Computed values

KSc2Hf3B8O2 [P-6m2] / r2SCAN meta-GGA / elongation ratio of the Wulff shape 1
ZrAl8C7 [R-3m] / r²SCAN+rVV10 / elongation ratio of the Wulff shape 1 / flatness of the Wulff polyhedron 1.25 / relative area of the most exposed facet family in the Wulff construction 61 % / average surface energy of the equilibrium crystal shape 1.68 J/m^2 / energy of formation of a 5 nm nanocrystal -0.150 eV/atom / equilibrium morphology sphericity 0.84
ordered CaHg1.5Cd0.5O3 [P-3m1] / r2SCAN meta-GGA / elongation ratio of the Wulff shape 2.15 / flatness of the Wulff polyhedron 1 / average surface energy of the equilibrium crystal shape 0.45 J/m^2 / energy of formation of a 5 nm nanocrystal -1.485 eV/atom / equilibrium morphology sphericity 0.73
La3Co4Si2B2Br [Amm2] / r2SCAN meta-GGA (remark: with most of the surface rearranged) / elongation ratio of the Wulff shape 1.03 / flatness of the Wulff polyhedron 4.13 / relative area of the most exposed facet family in the Wulff construction 65 % / average surface energy of the equilibrium crystal shape 0.68 J/m^2 / energy of formation of a 5 nm nanocrystal -0.573 eV/atom / equilibrium morphology sphericity 0.68
YRu6As4 [P-6m2] / r2SCAN meta-GGA / elongation ratio of the Wulff shape 1 / flatness of the Wulff polyhedron 1.05 / average surface energy of the equilibrium crystal shape 1.83 J/m^2 / energy of formation of a 5 nm nanocrystal -0.279 eV/atom / equilibrium morphology sphericity 0.97
Ba3Cu2O6 [I4/mmm] / r2SCAN meta-GGA / elongation ratio of the Wulff shape 1 / flatness of the Wulff polyhedron 1.56 / relative area of the most exposed facet family in the Wulff construction 40 % / average surface energy of the equilibrium crystal shape 0.58 J/m^2 / energy of formation of a 5 nm nanocrystal -1.810 eV/atom / equilibrium morphology sphericity 0.89
CaEr2S4 [Pnma] / r2SCAN meta-GGA / elongation ratio of the Wulff shape 1.04 / flatness of the Wulff polyhedron 1.37 / relative area of the most exposed facet family in the Wulff construction 46 % / average surface energy of the equilibrium crystal shape 0.66 J/m^2 / energy of formation of a 5 nm nanocrystal -2.301 eV/atom / equilibrium morphology sphericity 0.87
omega-Zr / r2SCAN meta-GGA / elongation ratio of the Wulff shape 1 / flatness of the Wulff polyhedron 1.06 / relative area of the most exposed facet family in the Wulff construction 28 % / average surface energy of the equilibrium crystal shape 1.85 J/m^2 / energy of formation of a 5 nm nanocrystal 0.329 eV/atom / equilibrium morphology sphericity 0.97; vs lab value: Zr (α (hcp), P63/mmc): mean surface energy = 1.9 J/m²
TaRu3 [Pm-3m] / r2SCAN meta-GGA / elongation ratio of the Wulff shape 1 / flatness of the Wulff polyhedron 1 / relative area of the most exposed facet family in the Wulff construction 53 % / average surface energy of the equilibrium crystal shape 2.69 J/m^2 / energy of formation of a 5 nm nanocrystal 0.106 eV/atom / equilibrium morphology sphericity 0.95
Nb2Co12P7 [P-6] / r2SCAN meta-GGA / elongation ratio of the Wulff shape 1.01 / flatness of the Wulff polyhedron 1 / average surface energy of the equilibrium crystal shape 2.03 J/m^2 / energy of formation of a 5 nm nanocrystal -0.414 eV/atom / equilibrium morphology sphericity 0.95
NaTa12Nb4W5TeSe [P4/nmm] / r2SCAN meta-GGA / elongation ratio of the Wulff shape 1 / flatness of the Wulff polyhedron 5.94 / relative area of the most exposed facet family in the Wulff construction 76 % / average surface energy of the equilibrium crystal shape 0.78 J/m^2 / energy of formation of a 5 nm nanocrystal 0.017 eV/atom / equilibrium morphology sphericity 0.56
Y2(CN2)3 [C2/m] / r2SCAN meta-GGA / elongation ratio of the Wulff shape 1.74 / flatness of the Wulff polyhedron 1.37 / relative area of the most exposed facet family in the Wulff construction 37 % / average surface energy of the equilibrium crystal shape 0.67 J/m^2 / energy of formation of a 5 nm nanocrystal -0.858 eV/atom / equilibrium morphology sphericity 0.83
KHf12B16Bi7 [Pm] / r²SCAN+rVV10 / elongation ratio of the Wulff shape 1.01 / flatness of the Wulff polyhedron 6.71 / relative area of the most exposed facet family in the Wulff construction 78 % / average surface energy of the equilibrium crystal shape 0.58 J/m^2 / energy of formation of a 5 nm nanocrystal -0.640 eV/atom / equilibrium morphology sphericity 0.53
triclinic La2W2O9 / r2SCAN meta-GGA / elongation ratio of the Wulff shape 1.07 / flatness of the Wulff polyhedron 1.22 / relative area of the most exposed facet family in the Wulff construction 19 % / average surface energy of the equilibrium crystal shape 0.68 J/m^2 / energy of formation of a 5 nm nanocrystal -2.957 eV/atom / equilibrium morphology sphericity 0.91
Sc5ZrN6 [C2/m] / r2SCAN meta-GGA / elongation ratio of the Wulff shape 1 / flatness of the Wulff polyhedron 1 / relative area of the most exposed facet family in the Wulff construction 67 % / average surface energy of the equilibrium crystal shape 1.43 J/m^2 / energy of formation of a 5 nm nanocrystal -2.026 eV/atom / equilibrium morphology sphericity 0.81
KSn2Sb2 [R-3m] / r²SCAN+rVV10 (remark: with most of the surface rearranged) / elongation ratio of the Wulff shape 1.22 / average surface energy of the equilibrium crystal shape 0.43 J/m^2 / energy of formation of a 5 nm nanocrystal -0.144 eV/atom / equilibrium morphology sphericity 0.94